| compound | symmetry | functional | result |
|---|---|---|---|
| LiAt·H2O | Pmma | r2SCAN shifted to the HSE06 gap with spin–orbit coupling | index of refraction along a at a wavelength of 589 nm 2.01; refractive index along the b axis at 589 nm 2.05; RI at 589 nm (along c) 2.11 |
| Tl3NpF7 | Cm | r2SCAN shifted to the HSE06 gap | n (λ = 589 nm, E nearly ⊥ bc) 1.69; refractive index along the b axis at 589 nm 1.72; refractive index at 589 nm at 3° to the c axis 1.74 |
| FrRb2Au3Sb2 | R-3m | r2SCAN+rVV10 shifted to the HSE06 gap | n(E ⊥ c) at 589 nm 4.02; RI at 589 nm (along c) 4.05 |
| K3NpMo2O10 | P-1 | r2SCAN shifted to the HSE06 gap | refractive index at 589 nm in a direction 28° from the a axis 1.77; refractive index at 589 nm at 35° to the c axis 1.78; index of refraction at 589 nm along a principal axis tilted 31° from b 1.85 |
| Sr2NpVO6 | P21/c | r2SCAN shifted to the HSE06 gap | refractive index at 589 nm at 22° to the c axis 3.35; refractive index along the b axis at 589 nm 3.65; refractive index at 589 nm in a direction 13° from the a axis 3.67 |
| Cs2PrSmS4 | P2/m | r2SCAN+rVV10 shifted to the HSE06 gap | RI (λ = 589 nm, ⊥ ab plane) 2.23; refractive index along the b axis at 589 nm 2.32; index of refraction along a at a wavelength of 589 nm 2.33 |
| Ti3BrCl7 | P1 | r2SCAN+U+rVV10 shifted to the HSE06 gap | index of refraction at 589 nm along a principal axis tilted 19° from b 1.08; refractive index at 589 nm at 48° to the c axis 1.84; refractive index at 589 nm in a direction 5° from the a axis 1.98 |
| Fr2Al2Sb2O7 | P-3m1 | r2SCAN shifted to the HSE06 gap | n(E ⊥ c) at 589 nm 1.84; RI at 589 nm (along c) 1.78 |
| K3NaCu2P2 | Pm | r2SCAN shifted to the HSE06 gap | refractive index at 589 nm in a direction 37° from the a axis 2.51; refractive index at 589 nm at 52° to the c axis 3.00; refractive index along the b axis at 589 nm 3.98 |
| CdNi2AsO6 | P1 | r2SCAN+U shifted to the HSE06 gap | index of refraction at 589 nm along a principal axis tilted 54° from b 2.46; refractive index at 589 nm at 18° to the c axis 3.11; index of refraction along a at a wavelength of 589 nm 3.91 |
| PO2F | P2_12_12_1 | r2SCAN+rVV10 shifted to the HSE06 gap | index of refraction along a at a wavelength of 589 nm 1.54; refractive index along the b axis at 589 nm 1.51; RI at 589 nm (along c) 1.59 |
| HoPaSi2O8 | I-4m2 | r2SCAN shifted to the HSE06 gap | n(E ⊥ c) at 589 nm 1.89; RI at 589 nm (along c) 1.96 |
| TlPaOBr4 | C2/m | r2SCAN+rVV10 shifted to the HSE06 gap | refractive index along the b axis at 589 nm 2.04; RI (589 nm, ⊥ bc plane) 2.11; RI at 589 nm (along c) 2.20 |
| Tl2PbGeCl6 | C2/m | r2SCAN shifted to the HSE06 gap with spin–orbit coupling | n (λ = 589 nm, E nearly ⊥ bc) 2.40; refractive index along the b axis at 589 nm 2.42; refractive index at 589 nm at 6° to the c axis 2.50 |
| PbPu(BO3)2 | R-3 | r2SCAN shifted to the HSE06 gap | n(E ⊥ c) at 589 nm 2.06; RI at 589 nm (along c) 1.99 |
| Ag2TeSe2S | Cc | r2SCAN+rVV10 shifted to the HSE06 gap | refractive index at 589 nm at 48° to the c axis 3.70; refractive index along the b axis at 589 nm 3.92; refractive index at 589 nm in a direction 28° from the a axis 5.18 |
| C4H9CaCl2N3O11 | P-1 | r2SCAN+rVV10 shifted to the HSE06 gap | refractive index at 589 nm in a direction 27° from the a axis 1.55; refractive index at 589 nm at 46° to the c axis 1.69; index of refraction at 589 nm along a principal axis tilted 28° from b 1.80 |
| Sb2TeS2 | R3m | r2SCAN shifted to the HSE06 gap with spin–orbit coupling | n(E ⊥ c) at 589 nm 5.70; RI at 589 nm (along c) 5.16 |
| RbSb3Se5 | P2_1/c | r2SCAN+rVV10 shifted to the HSE06 gap | refractive index along the b axis at 589 nm 3.68; refractive index at 589 nm at 61° to the c axis 4.00; refractive index at 589 nm in a direction 22° from the a axis 4.61 |
| K3Na(BO3)2 | P-3m1 | r2SCAN shifted to the HSE06 gap | n(E ⊥ c) at 589 nm 4.04; RI at 589 nm (along c) 1.54 |
| BaPbSiS4 | P2_1/m | r2SCAN shifted to the HSE06 gap with spin–orbit coupling | refractive index along the b axis at 589 nm 2.59; refractive index at 589 nm at 36° to the c axis 2.66; refractive index at 589 nm in a direction 17° from the a axis 2.69 |
| Ba2CePaS6 | P2_1/c | r2SCAN+rVV10 shifted to the HSE06 gap | n (λ = 589 nm, E nearly ⊥ bc) 2.22; refractive index at 589 nm at 4° to the c axis 2.22; refractive index along the b axis at 589 nm 2.23 |
| pseudolyonsite (Cu3V2O8) | - | r2SCAN shifted to the HSE06 gap | refractive index at 589 nm at 44° to the c axis 2.18; refractive index along the b axis at 589 nm 2.34; refractive index at 589 nm in a direction 23° from the a axis 2.35 |
| Y2FeSbO7 | Imma | r2SCAN+U shifted to the HSE06 gap | index of refraction along a at a wavelength of 589 nm 2.11; refractive index along the b axis at 589 nm 2.03; RI at 589 nm (along c) 2.05 |
| ordered Mg0.5Zn0.5O | Pmc2_1 | r2SCAN shifted to the HSE06 gap | index of refraction along a at a wavelength of 589 nm 1.80; refractive index along the b axis at 589 nm 1.79; RI at 589 nm (along c) 1.81 |
| CsMgPdF5 | Imma | r2SCAN shifted to the HSE06 gap | index of refraction along a at a wavelength of 589 nm 1.56; refractive index along the b axis at 589 nm 1.60; RI at 589 nm (along c) 1.60 |
| NdZnSbO | P4/nmm | r2SCAN shifted to the HSE06 gap | n(E ⊥ c) at 589 nm 3.84; RI at 589 nm (along c) 3.51 |
| KPt3AlO8 | Cm | r2SCAN shifted to the HSE06 gap | RI at 589 nm (along c) 2.36; RI (589 nm, ⊥ bc plane) 2.54; refractive index along the b axis at 589 nm 2.57 |
| CrSiTe3 | R-3 | r2SCAN+rVV10 shifted to the HSE06 gap | n(E ⊥ c) at 589 nm 4.12; RI at 589 nm (along c) 3.45 |
| Ba2Sr2La2Cu6O13 | Fmm2 | r2SCAN shifted to the HSE06 gap | index of refraction along a at a wavelength of 589 nm 2.63; refractive index along the b axis at 589 nm 3.28; RI at 589 nm (along c) 2.35 |
| YVRh2Sb2 | Pmn2_1 | r2SCAN shifted to the HSE06 gap | index of refraction along a at a wavelength of 589 nm 5.24; refractive index along the b axis at 589 nm 5.58; RI at 589 nm (along c) 5.46 |
| SbOF3 | Imma | r2SCAN+rVV10 shifted to the HSE06 gap | index of refraction along a at a wavelength of 589 nm 1.69; refractive index along the b axis at 589 nm 1.61; RI at 589 nm (along c) 1.60 |